Simulation summary

Ta₇Cu₆ [R3̄m] / DFT (PBEsol) / density of states N(E) averaged over approximately E_F ± 0.4 eV: 0.770 states/eV per atom
VCo7 [P-6m2] / DFT (r2SCAN) (remark: doubtful) / v_t (polycrystal): 3.261 km s⁻¹ / Debye temperature Θ_D from the average sound velocity: 490.4 K